Formula & Symmetry & Functional & Result \\
\hline
Ca₂Mg₄Zn₃ & No. 12 & DFT-r2SCAN & interband ε2 (3 eV) 5.7; interband ε2 (5 eV) 2.8 \\
Sr3Th2PuAs6 & C2/m & r2SCAN+rVV10 & net moment 0.0 μB/atom \\